At the r2SCAN with HSE06's shift level, ZrO$_2$-Sc$_2$O$_3$-Al$_2$O$_3$-Nb$_2$O$_5$ glass (molar ratio 79.5:13.3:3.6:3.6) (remark: a learned potential made the glass) shows a calculated Tauc gap of 4.77 eV and a refractive index at 633 nm of 2.167.
At the r2SCAN with HSE06's shift level, amorphous Y82Zr11Mg7 oxide (remark: a learned potential made the glass) shows a calculated Tauc gap of 5.24 eV and a refractive index at 633 nm of 1.997.
According to r2SCAN with HSE06's shift, amorphous Zr39Ti32La29 oxide (remark: a learned potential made the glass) has a calculated Tauc gap of 4.49 eV and a refractive index at 633 nm of 2.184.
At the r2SCAN with HSE06's shift level, Se$_{43}$Ge$_{34}$Te$_{23}$ glass (remark: a learned potential made the glass; this method failed a lab check: Tauc gap, between like materials) shows a calculated Tauc gap of 1.12 eV.
According to r2SCAN with HSE06's shift, amorphous Al51Si39Zr10 oxide (remark: a learned potential made the glass) has a calculated Tauc gap of 5.71 eV and a refractive index at 633 nm of 1.659.
According to r2SCAN with HSE06's shift, Al$_2$O$_3$-SiO$_2$-B$_2$O$_3$ glass (molar ratio 46.9:43.8:9.4) (remark: a learned potential made the glass) has a calculated Tauc gap of 6.21 eV and a refractive index at 633 nm of 1.606.
According to r2SCAN with HSE06's shift, Si$_{0.66}$B$_{0.27}$Ba$_{0.07}$O$_{1.33}$N$_{0.31}$ glass (remark: a learned potential made the glass) has a calculated Tauc gap of 5.50 eV and a refractive index at 633 nm of 1.583.
At the r2SCAN with HSE06's shift level, Te$_{64}$Ge$_{22}$Si$_{14}$ glass (remark: a learned potential made the glass; this method failed a lab check: Tauc gap, between like materials) shows a calculated Tauc gap of 0.659 eV.